{"compound": "bixbyite In2O3", "space_group": "Ia-3, no. 206", "system": "C dopant on an O site paired with H at an interstitial site (C_O–H_i), charge 0, spin 1/2, about C1 symmetry, nucleus: In with 5 O at 2.14 to 2.26 Å and 1 C at 2.20 Å, 2.2 Å from the atom with the most spin", "method": "r2SCAN on HSE06 geometries", "remark": "this charge is never the stable one", "quadrupole coupling eQVzz/h of ¹¹⁵In [MHz]": -273, "net spin on the atom (in its Voronoi cell) [electrons]": 0.011}